DFT results

| Formula | Symmetry | Theory | Result |
|---|---|---|---|
| SrMgAg2Au3 | C2, no. 5 | DFT-PBEsol | θD^el 199.2 K |
| Zn6SnSSe6 | R3m, no. 160 | HISS | mean atomic volume 27 Å3/atom |